Simulation summary

compound, space group, case, functional, remark, result
Ge(100)-(2×1) surface made up of H–Ge–Ge–OH dimers with all OH groups on one side of the row, -, "those unreacted Ge-H bonds that were held in place (4 per cell) around the step O-H* + Hf(NEtMe)4 → O-Hf(NEtMe)3* + HNEtMe, slab model with a cell area of 1.3 nm²", finite-field PBEsol, not checked against measurements; each bond is taken as a local mode, "summed infrared intensity of their stretches (before the step, field normal to the surface) 75 km/mol"
"Si(100)-(2×1), with one Br on each dimer atom, after replacing 5.1 Br per nm² by F", -, 1.18 nm² cell, HSE06//r2SCAN+rVV10, r2SCAN+rVV10 missed its lab check on level shifts, shift of the vacuum level from the unmodified surface (against the potential deep in the slab) 0.54 eV
hexagonal La2O3, P-3m1, "Ni on La's site, net spin 5 μB at charge +2 and 4 μB at charge +1", HSE06, "the same atoms are lower as another defect; the spin is unsure; the carrier changes its orbital on the way; one vibration describes it poorly; the host also self-traps holes; from an extrapolated curve; such barriers missed their lab check, and real ones can be far lower", classical capture barrier from the configuration-coordinate curves (hole capture at charge +1) 0.05 eV; Marcus capture barrier (hole capture at charge +1) 0.05 eV
reaction Ru(PhEt)(chd)* → Ru(PhEt)* + chd* on Ru(10-11), -, "PhEt: ethylbenzene, chd: 1,3-cyclohexadiene", harmonic transition-state theory on optB88-vdW//rev-vdW-DF2, "the same calculation in rev-vdW-DF2 missed its lab check on barriers; only an estimate, as no saddle converged", "log10 of the backward rate constant in s⁻¹ (300 °C, per site at unit coverages) -32.2; log10 of the reaction probability per collision from the gas (300 °C) -6.9"
amorphous InGaZnO4 of low density (5.53 g/cm³), -, "Ga atom (bonded to 4 O; 3.88 Å from the defect) at an O vacancy holding two H (charge 0; as two H on metals; the missing O was bonded to 3 In and 1 Ga; nearest metals Ga at 1.9 Å, In at 2.3 Å, In at 2.4 Å, In at 2.8 Å and Zn at 3.3 Å)", r2SCAN, such values missed their lab check; a learned potential made the glass; includes a lasting rearrangement of the glass, quadrupole coupling C_Q of ⁷¹Ga 21.0 MHz; field-gradient asymmetry η 0.75
a-InGaZnO (In:Ga:Zn = 1:2:1), -, "Ga atom (neighbours O at 1.79, 1.80, 1.88 and 1.90 Å; nearest metal Ga at 3.12 Å; 2.42 Å from the defect) at interstitial H (charge +1; as a hydroxyl; nearest metals Ga at 2.4 Å, Ga at 2.5 Å, Zn at 2.9 Å, In at 3.1 Å and Ga at 3.2 Å)", LAK on r2SCAN geometries, such values missed their lab check; a learned potential made the glass, quadrupole coupling C_Q of ⁷¹Ga 14.8 MHz; field-gradient asymmetry η 0.85
rhombohedral LaAlO3, "R-3c, no. 167", "F-for-O substitution neighboring a Mg-for-Al substitution, lowest-energy structure taken separately for each charge", HSEsol, "rough, as the host's stress is far from linear; the supercell may bias an open shell's anisotropy; not checked against measurements", "slope of the formation energy with tensile biaxial strain in the (001) plane (charge +2, Fermi level at the valence band top) -253 meV/%; slope of the formation energy with tensile strain under uniaxial stress along [100] (charge +2, Fermi level at the valence band top, minimum over orientations) -74 meV/%; slope of the formation energy with tensile strain under uniaxial stress along [100] (charge +2, Fermi level at the valence band top, maximum over orientations) -17 meV/%"
reaction of adsorbed RhCl(PF3)2 with adsorbed Al to give adsorbed Rh(PF3)2 and adsorbed AlCl on Rh(111) pre-covered with 11.4 Al atoms per nm², -, periodic surface cell of 1.57 square nanometres, harmonic transition-state theory on optB88-vdW//rev-vdW-DF2, "the same calculation in rev-vdW-DF2 missed its lab check on clean surfaces' barriers; the surface itself rearranges; the layer rearranges into a lower form than its reference; an adsorbed state may be short-lived; it may split as it lands; the layer has a lower arrangement that the search missed; the layer rearranges into a higher form than its reference, and a lower one may exist; the search may have missed a lower arrangement of the layer; no saddle, as the path falls straight to the products; may be too fast, as any rise to the separated fragments isn't counted", "log10 of the forward rate constant in s⁻¹ (200 °C, per site at unit coverages) 10.5; log10 of the forward rate constant in s⁻¹ (300 °C, per site at unit coverages) 10.9; log10 of the forward rate constant in s⁻¹ (400 °C, per site at unit coverages) 11.1"
a-InGaZnO (In:Ga:Zn = 2:1:2), -, "O atom (bonded to 4 Zn; 3.59 Å from the defect) at an O vacancy (charge 0; the missing O was bonded to 1 Ga and 3 Zn; nearest metals Zn at 1.2 Å, Ga at 1.9 Å, Zn at 2.3 Å, Zn at 2.6 Å and Zn at 3.6 Å)", LAK on r2SCAN geometries, such values missed their lab check; a learned potential made the glass, quadrupole coupling C_Q of ¹⁷O -1.97 MHz
GaAl3P4, "P-43m, no. 215", "interstitial Mn atom, ordered phase of the alloy", DD-RSH-CAM, this charge state isn't settled, "distance from the Mn atom to its nearest neighbour, P (charge +2) 2.43 Å; distance from the Mn atom to its nearest neighbour, P (charge +1) 2.42 Å; distance from the Mn atom to its nearest neighbour, P (charge 0) 2.43 Å"
"HF-mediated Si-O bond rupture of Si(C(CH3)3)(OH)2-OSiH3 with H3O⁺ in aqueous solution, a cluster model of a low-dielectric-constant film or silane monolayer", -, "1 M pre-complexed etchant, +3 explicit H2O, associative route", LC-ωPBE-D3(BJ)/SMD//B3LYP-D4, this method missed its lab check, Gibbs energy of the product complex relative to the separated reactants (25 °C) 16.8 kJ/mol
"N substituting for O, with F added, near the a-SiO2/a-InGaZnO4 interface", -, 1.3 Å from interface 1 on the amorphous InGaZnO4 side, HSE06, one site in one model; its depth differs with its charge; this method missed its lab check, isotropic N-14 hyperfine coupling of the atom with the most spin (charge state +2) 20.4 MHz
the reaction Al(CH3CH(CH2)CH3)2(MeCp)* → Al(CH3CH(CH2)CH3)2* + (MeCp)* on Al-terminated D023-ZrAl3(110), -, -, harmonic transition-state theory on optB88-vdW//rev-vdW-DF2, the same calculation in rev-vdW-DF2 missed its lab check on barriers, "log10 of the forward rate constant in s⁻¹ (200 °C) 12.3; log10 of the forward rate constant in s⁻¹ (300 °C) 12.6; log10 of the forward rate constant in s⁻¹ (400 °C) 12.8; log10 of the backward rate constant in s⁻¹ (300 °C, per site at unit coverages) 5.5; log10 of the reaction probability per collision from the gas (300 °C) 0.0"
SrO-ended tetragonal SrTiO3(001) after HCl adsorption at 7.4 per nm² on the bare surface, -, in-plane supercell area: 1.21 nm2, r2SCAN+rVV10, "a rebuilt layer, which a real surface needn't reach; from a provisional projection", mean ICOHP of the intact back bonds to O before the modification (surface Ti bonded to 1 Cl of the added atoms) -4.44 eV; mean ICOHP of the intact back bonds to O after the modification (surface Ti bonded to 1 Cl of the added atoms) -5.07 eV
Mo(110)/a-Al2O3/Mo(110) MIM structure with 6.2 added oxygen atoms per nm², -, Al atom (bonded to 3 O at 1.72 to 1.77 Å and 1 C at 1.89 Å; bonded to the added C; 2.8 Å into the amorphous Al2O3 from the electrode's outer plane) at C on O's site (0.9 Å outside the electrode's outer plane) in a stack, r2SCAN ΔSCF, "atoms' shifts narrowly missed their lab check; one small model of the interface; the stack has a lower, rebuilt form; includes a wider rearrangement of the stack; atoms move off their sites; the shift's zero is unsure by a few tenths of an eV; the frozen core made Al's shifts 12% off in test molecules", core-level Al 2p binding-energy shift (relative to the mean line 3 to 5.5 Å from the metal in the amorphous Al2O3 without the defect) -1.85 eV
glassy La2Si2O7, -, "reaction Si-O + HCl → Si-Cl + H-O of one molecule with one Si-O bond, single typical site, bond length 1.69 Å, target Si coordination: 4 O, leaving O coordination: 2 Si and 1 La, angles to the bond at O: 90°, 135°", r2SCAN+rVV10, "barely checked against measurements; a learned potential made the glass; other bonds change too; probably about 0.2 eV too low, to judge by coupled cluster on molecules; the search is unsure in glasses with a metal; the highest of 3 saddles; includes the molecule's move from another atom, where it may react more easily; leaves out any barrier to the bond's final parting", activation barrier (from the molecule's lowest state beside the bond) 0.12 eV